r2SCAN predicts that Cd₃BeS₄ (I4̄2m) has a 1D u_rms(Cd) at 0 K of 0.045 Å, a 1D u_rms(Be) at 0 K of 0.070 Å and a 1D u_rms(S) at 0 K of 0.051 Å.